First-principles data

At the r2SCAN meta-GGA level, the (010) surface of Sn3Ge2Si (Cm) (6.4 Å film, hydrogen-capped) shows an electron affinity χ of 3.3 eV.
According to r2SCAN meta-GGA, the cubic HfS$_{2}$(001) surface (#227) (7.7 Å thick) has an electron affinity χ of 4.9 eV.
At the HSE06+D3 level, a freestanding sheet of monoclinic IRhSe (#11) (2-layer slab) shows an electron affinity χ of 3.9 eV.
According to HSE06 hybrid DFT, the rhombohedral Br$_{2}$Li$_{4}$NNa(11-20) surface (#166) (9.5 Å thick) has an electron affinity χ of 1.8 eV.
According to GGA-PBEsol, the (010) surface of Cu2CdGeSSe3 (Cm) (12.0 Å film) has an electron affinity χ of 4.7 eV.
At the EV93 level, the rhombohedral O$_{2}$SrZn(11-20) surface (#166) (3.8 Å thick) shows an electron affinity χ of 2.0 eV.
According to r2SCAN meta-GGA, the rhombohedral As$_{4}$Ga$_{4}$HgS(11-20) surface (#160) (6.0 Å thick) has an electron affinity χ of 4.6 eV.
At the HISS+SOC level, the tetragonal ordered In$_{0.2}$Al$_{0.8}$Sb(100) surface (#82) (9.8 Å thick) shows an electron affinity χ of 4.1 eV.
At the rMS-RPBEl level, the orthorhombic Al$_{5}$AsNP$_{3}$(100) surface (#44) (3.8 Å thick) shows an electron affinity χ of 3.8 eV.
According to GGA-PBEsol, the monoclinic F$_{3}$InMn(100) surface (#12) (16.2 Å thick) (remark: not the ground state) has an electron affinity χ of 3.0 eV.
According to TASK, the tetragonal InN$_{3}$ScY(100) surface (#129) (9.9 Å thick) has an electron affinity χ of 2.1 eV.
At the GGA-PBEsol level, the orthorhombic BaMgO$_{2}$(001) surface (#62) (6.0 Å thick) shows an electron affinity χ of 2.2 eV.
According to DFT-LDA, the tetragonal C$_{2}$Mg(110) surface (#136) (8.3 Å thick) has an electron affinity χ of 4.0 eV.
According to LAK, the trigonal BiCsHIn(11-20) surface (#156) (9.5 Å thick) has an electron affinity χ of 2.5 eV.
At the GGA-PBEsol level, a (100)-cut slab of As$_{2}$SrZn$_{2}$ (about 8 Å thick, orientation given in the ordered crystal's axes, with phosphorus in place of the outermost arsenic) shows an electron affinity χ of 3.5 eV.
At the WC level, the monoclinic Cu$_{2}$F$_{6}$La(110) surface (#12) (7.4 Å thick) shows an electron affinity χ of 5.4 eV.